{"compound": "activated complex in the gas-phase protolytic reaction between NbF5 and HCOOH that yields Nb(HCOO)F4 and HF", "system": "S = 0 pathway", "method": "ωB97X-D3(BJ)", "imaginary frequency ν‡ (absolute value) [cm-1]": 175, "overall charge on the first reactant's atoms by Hirshfeld (stockholder) partitioning [e]": 0.05}
{"compound": "transition state of the gas-phase ligand exchange Mo(CH2CHCH2)Cp(CO)2 + BH3 → MoHCp(CO)2 + BH2CH2CHCH2", "system": "step 1 of 2 on the singlet surface", "method": "ωB97X-D3(BJ)", "imaginary frequency ν‡ (absolute value) [cm-1]": 219, "molybdenum–boron interatomic distance for the additional bond joining the reactants [Å]": 2.87, "Mayer bond order (MBO) of the additional Mo–B bond linking the reactants": 0.20, "overall charge on the first reactant's atoms by Hirshfeld (stockholder) partitioning [e]": 0.43}
{"compound": "transition state for the gas-phase ligand-exchange reaction MoO2Cl2 + SiH2Cl2 → MoH(O)2Cl + SiHCl3", "system": "S = 0 pathway", "method": "ωB97X-D3(BJ)", "imaginary frequency ν‡ (absolute value) [cm-1]": 114, "molybdenum–silicon interatomic distance for the additional bond joining the reactants [Å]": 3.12, "Mayer bond order (MBO) of the additional Mo–Si bond linking the reactants": 0.20, "overall charge on the first reactant's atoms by Hirshfeld (stockholder) partitioning [e]": 0.02}
{"compound": "activated complex in the gas-phase protolytic reaction between SiH3N(CH3)2 and N2H4 that yields SiH3NHNH2 and HN(CH3)2", "system": "S = 0 pathway", "method": "ωB97X-D3(BJ)", "imaginary frequency ν‡ (absolute value) [cm-1]": 1359, "overall charge on the first reactant's atoms by Hirshfeld (stockholder) partitioning [e]": -0.01}
{"compound": "transition state of the gas-phase silylation Ir(acac)(cod) + SiH4 → Ir(SiH3)(cod) + Hacac", "system": "singlet path, step 2 of 2; Hacac: acetylacetone (enol), acac: acetylacetonate, cod: 1,5-cyclooctadiene", "method": "ωB97X-D3(BJ)", "imaginary frequency ν‡ (absolute value) [cm-1]": 152, "iridium–hydrogen interatomic distance for the additional bond joining the reactants [Å]": 1.58, "Mayer bond order (MBO) of the additional Ir–H bond linking the reactants": 0.76, "overall charge on the first reactant's atoms by Hirshfeld (stockholder) partitioning [e]": 0.12}
{"compound": "transition state of the gas-phase reaction MoH2Cp2 + cyclo[OSiH2OSiH2OSiH2] → MoH(OSiH2OSiH2OSiH3)Cp2", "system": "singlet path; second reactant: a molecular model of a siloxane ring of three Si; surface modeled: silica", "method": "ωB97X-D3(BJ)", "imaginary frequency ν‡ (absolute value) [cm-1]": 443, "molybdenum–silicon interatomic distance for the additional bond joining the reactants [Å]": 3.42, "Mayer bond order (MBO) of the additional Mo–Si bond linking the reactants": 0.14, "overall charge on the first reactant's atoms by Hirshfeld (stockholder) partitioning [e]": 0.49}
{"compound": "transition state of the gas-phase oxygen transfer WO3 + CO → WO2 + CO2", "system": "step 1 of 2 on the singlet surface", "method": "ωB97X-D3(BJ)", "imaginary frequency ν‡ (absolute value) [cm-1]": 370, "tungsten–carbon interatomic distance for the additional bond joining the reactants [Å]": 2.08, "Mayer bond order (MBO) of the additional W–C bond linking the reactants": 0.83, "overall charge on the first reactant's atoms by Hirshfeld (stockholder) partitioning [e]": -0.06}
{"compound": "the transition state of the gas-phase abstraction WOCl4 + CH3 → WOCl3 + CH3Cl", "system": "doublet path", "method": "ωB97X-D3(BJ)", "imaginary frequency ν‡ (absolute value) [cm-1]": 378, "tungsten–carbon interatomic distance for the additional bond joining the reactants [Å]": 4.10, "Mayer bond order (MBO) of the additional W–C bond linking the reactants": 0.15, "overall charge on the first reactant's atoms by Hirshfeld (stockholder) partitioning [e]": -0.08, "fragment spin population of reactant 1": 0.28}
{"compound": "activated complex of the gas-phase reaction in which SiH2Cl2 silylates WOCl4 to yield WO(SiHCl2)Cl3 and HCl", "system": "S = 0 pathway", "method": "ωB97X-V", "imaginary frequency ν‡ (absolute value) [cm-1]": 967, "tungsten–hydrogen interatomic distance for the additional bond joining the reactants [Å]": 1.99, "Mayer bond order (MBO) of the additional W–H bond linking the reactants": 0.20, "overall charge on the first reactant's atoms by Hirshfeld (stockholder) partitioning [e]": -0.06}
{"compound": "transition state of the gas-phase ligand exchange MoOCl3 + SiH3N(CH3)2 → MoO(N(CH3)2)Cl2 + SiH3Cl", "system": "on the doublet potential energy surface", "method": "ωB97X-D3(BJ)", "imaginary frequency ν‡ (absolute value) [cm-1]": 46, "overall charge on the first reactant's atoms by Hirshfeld (stockholder) partitioning [e]": -0.12, "fragment spin population of reactant 1": 0.88}
{"compound": "transition state of the gas-phase oxidative addition Ir(acac)(CO) + CH3OH → IrH(CH3O)(acac)(CO)", "system": "singlet path; acac: acetylacetonate", "method": "ωB97X-D3(BJ)", "imaginary frequency ν‡ (absolute value) [cm-1]": 1174, "overall charge on the first reactant's atoms by Hirshfeld (stockholder) partitioning [e]": 0.06}
{"compound": "transition state for the gas-phase ligand-exchange reaction SiF4 + AlH3 → SiHF3 + AlH2F", "system": "S = 0 pathway", "method": "ωB97X-D3(BJ)", "imaginary frequency ν‡ (absolute value) [cm-1]": 108, "silicon–aluminum interatomic distance for the additional bond joining the reactants [Å]": 2.72, "Mayer bond order (MBO) of the additional Si–Al bond linking the reactants": 0.20, "overall charge on the first reactant's atoms by Hirshfeld (stockholder) partitioning [e]": -0.13}
{"compound": "transition state of the gas-phase protolysis Rh(C2H4)2Cp + HI → Rh(C2H4)2I + CpH", "system": "S = 0 pathway", "method": "ωB97X-D3(BJ)", "imaginary frequency ν‡ (absolute value) [cm-1]": 340, "overall charge on the first reactant's atoms by Hirshfeld (stockholder) partitioning [e]": 0.51}
{"compound": "transition state of the gas-phase reaction Mo(cyclo[CH2CHCHCHCHCHCH])(CO)2 + Si(NH2)4 → MoH(cyclo[CH2CHCHCHCHCHCH])(NHSi(NH2)3)(CO)2", "system": "singlet path; second reactant: a molecular model of an amino group; surface modeled: silicon nitride", "method": "ωB97X-D3(BJ)", "imaginary frequency ν‡ (absolute value) [cm-1]": 788, "carbon–hydrogen interatomic distance for the additional bond joining the reactants [Å]": 1.66, "Mayer bond order (MBO) of the additional C–H bond linking the reactants": 0.20, "overall charge on the first reactant's atoms by Hirshfeld (stockholder) partitioning [e]": 0.22}
{"compound": "transition state of the gas-phase reaction HfCp2Cl2 + SiH(NH2)3 → HfHCp2Cl + SiCl(NH2)3", "system": "singlet path; second reactant: a molecular model of a hydride on nitride; surface modeled: silicon nitride", "method": "ωB97X-D3(BJ)", "imaginary frequency ν‡ (absolute value) [cm-1]": 77, "overall charge on the first reactant's atoms by Hirshfeld (stockholder) partitioning [e]": 0.02}
{"compound": "activated complex in the gas-phase protolytic reaction between SiH2Cl2 and CH3OH that yields SiH2ClOCH3 and HCl", "system": "S = 0 pathway", "method": "ωB97X-D3(BJ)", "imaginary frequency ν‡ (absolute value) [cm-1]": 189, "overall charge on the first reactant's atoms by Hirshfeld (stockholder) partitioning [e]": -0.24}
{"compound": "transition state of the gas-phase oxidative addition Ru(C2H5)Cp(CO) + H2 → RuH2(C2H5)Cp(CO)", "system": "step 1 of 2 on the singlet surface", "method": "ωB97X-D3(BJ)", "imaginary frequency ν‡ (absolute value) [cm-1]": 112, "overall charge on the first reactant's atoms by Hirshfeld (stockholder) partitioning [e]": 0.00}
{"compound": "activated complex of the gas-phase reaction in which SiH4 silylates Zn(CH3)2 to yield Zn(SiH3)(CH3) and CH4", "system": "S = 0 pathway", "method": "ωB97X-D3(BJ)", "imaginary frequency ν‡ (absolute value) [cm-1]": 1461, "zinc–hydrogen interatomic distance for the additional bond joining the reactants [Å]": 1.61, "Mayer bond order (MBO) of the additional Zn–H bond linking the reactants": 0.30, "overall charge on the first reactant's atoms by Hirshfeld (stockholder) partitioning [e]": 0.09}
{"compound": "transition state for the gas-phase ligand-exchange reaction BCl3 + AlH3 → BHCl2 + AlH2Cl", "system": "step 2 of 2 on the singlet surface", "method": "ωB97X-D3(BJ)", "imaginary frequency ν‡ (absolute value) [cm-1]": 87, "boron–aluminum interatomic distance for the additional bond joining the reactants [Å]": 2.67, "Mayer bond order (MBO) of the additional B–Al bond linking the reactants": 0.14, "overall charge on the first reactant's atoms by Hirshfeld (stockholder) partitioning [e]": -0.10}
{"compound": "the transition state of the gas-phase abstraction Pt(MeCp)(CH3)3 + H → Pt(MeCp)(CH2)(CH3)2 + H2", "system": "doublet path", "method": "ωB97X-D3(BJ)", "imaginary frequency ν‡ (absolute value) [cm-1]": 1454, "overall charge on the first reactant's atoms by Hirshfeld (stockholder) partitioning [e]": 0.06, "fragment spin population of reactant 1": 0.59}
{"compound": "transition state of the gas-phase protolysis RuCp2 + CH3OH → Ru(CH3O)Cp + CpH", "system": "S = 0 pathway", "method": "ωB97X-D3(BJ)", "imaginary frequency ν‡ (absolute value) [cm-1]": 1043, "overall charge on the first reactant's atoms by Hirshfeld (stockholder) partitioning [e]": 0.15}
{"compound": "transition state of the gas-phase protolysis IrCp(CO)2 + HI → IrI(CO)2 + CpH", "system": "S = 0 pathway", "method": "ωB97X-D3(BJ)", "imaginary frequency ν‡ (absolute value) [cm-1]": 1152, "overall charge on the first reactant's atoms by Hirshfeld (stockholder) partitioning [e]": 0.46}
{"compound": "activated complex in the gas-phase protolytic reaction between WO2Cl2 and CH3OH that yields WO2(CH3O)Cl and HCl", "system": "S = 0 pathway", "method": "ωB97X-D3(BJ)", "imaginary frequency ν‡ (absolute value) [cm-1]": 643, "overall charge on the first reactant's atoms by Hirshfeld (stockholder) partitioning [e]": -0.11}
{"compound": "TS of Si(CH3)3(OCH3) + Si(NH2)(OSiH3)3 → Si(CH3)3(NHSi(OSiH3)3) + CH3OH (gas phase)", "system": "singlet path; second reactant: a molecular model of an amino group on oxide; surface modeled: silicon oxynitride", "method": "ωB97X-D3(BJ)", "imaginary frequency ν‡ (absolute value) [cm-1]": 142, "oxygen–silicon interatomic distance for the additional bond joining the reactants [Å]": 2.03, "Mayer bond order (MBO) of the additional O–Si bond linking the reactants": 0.47, "overall charge on the first reactant's atoms by Hirshfeld (stockholder) partitioning [e]": -0.03}
{"compound": "the transition state of the gas-phase abstraction B(CH3)3 + H → B(CH2)(CH3)2 + H2", "system": "doublet path", "method": "ωB97X-D3(BJ)", "imaginary frequency ν‡ (absolute value) [cm-1]": 1415, "overall charge on the first reactant's atoms by Hirshfeld (stockholder) partitioning [e]": 0.01, "fragment spin population of reactant 1": 0.53}
{"compound": "transition state of the gas-phase reaction Hf(CH3)2Cp2 + Si(OH)(NH2)3 → Hf(OSi(NH2)3)(CH3)2Cp + CpH", "system": "singlet path; second reactant: a molecular model of a silanol on nitride; surface modeled: silicon nitride", "method": "ωB97X-D3(BJ)", "imaginary frequency ν‡ (absolute value) [cm-1]": 1298, "overall charge on the first reactant's atoms by Hirshfeld (stockholder) partitioning [e]": -0.01}
{"compound": "abstraction saddle point of the gas-phase reaction TaI5 + CH3 → TaI4 + CH3I", "system": "on the doublet potential energy surface", "method": "ωB97X-D3(BJ)", "imaginary frequency ν‡ (absolute value) [cm-1]": 266, "overall charge on the first reactant's atoms by Hirshfeld (stockholder) partitioning [e]": -0.01, "fragment spin population of reactant 1": 0.26}
{"compound": "transition state of the gas-phase ligand exchange Co(tmeda)Cl2 + Si2H6 → CoH(tmeda)Cl + SiH3SiH2Cl", "system": "quartet path; tmeda: tetramethylethylenediamine", "method": "ωB97X-D3(BJ)", "imaginary frequency ν‡ (absolute value) [cm-1]": 143, "cobalt–silicon interatomic distance for the additional bond joining the reactants [Å]": 2.96, "Mayer bond order (MBO) of the additional Co–Si bond linking the reactants": 0.17, "overall charge on the first reactant's atoms by Hirshfeld (stockholder) partitioning [e]": 0.19, "fragment spin population of reactant 1": 2.91}
{"compound": "activated complex of the gas-phase reaction in which SiHCl3 silylates Ga(CH3)3 to yield Ga(SiCl3)(CH3)2 and CH4", "system": "S = 0 pathway", "method": "ωB97X-D3(BJ)", "imaginary frequency ν‡ (absolute value) [cm-1]": 1342, "gallium–hydrogen interatomic distance for the additional bond joining the reactants [Å]": 1.69, "Mayer bond order (MBO) of the additional Ga–H bond linking the reactants": 0.25, "overall charge on the first reactant's atoms by Hirshfeld (stockholder) partitioning [e]": 0.09}
{"compound": "activated complex of the gas-phase reaction in which SiHCl3 silylates TaF5 to yield Ta(SiCl3)F4 and HF", "system": "S = 0 pathway", "method": "ωB97X-D3(BJ)", "imaginary frequency ν‡ (absolute value) [cm-1]": 306, "tantalum–chlorine interatomic distance for the additional bond joining the reactants [Å]": 2.72, "Mayer bond order (MBO) of the additional Ta–Cl bond linking the reactants": 0.33, "overall charge on the first reactant's atoms by Hirshfeld (stockholder) partitioning [e]": -0.13}
{"compound": "transition state of the gas-phase reaction Si(CH3)3(NHSi(CH3)3) + Si(O)(OSiH3)3 → Si(CH2)(CH3)2(NHSi(CH3)3) + Si(OH)(OSiH3)3", "system": "doublet path; second reactant: a molecular model of a non-bridging oxygen, which is an Si-O radical; surface modeled: silica", "method": "ωB97X-D3(BJ)", "imaginary frequency ν‡ (absolute value) [cm-1]": 312, "overall charge on the first reactant's atoms by Hirshfeld (stockholder) partitioning [e]": 0.12, "fragment spin population of reactant 1": 0.27}
{"compound": "transition state for the protolysis reaction WCl5 + HN(CH3)2 → W(N(CH3)2)Cl4 + HCl in the gas phase", "system": "on the doublet potential energy surface", "method": "ωB97X-D3(BJ)", "imaginary frequency ν‡ (absolute value) [cm-1]": 661, "overall charge on the first reactant's atoms by Hirshfeld (stockholder) partitioning [e]": -0.13, "fragment spin population of reactant 1": 1.00}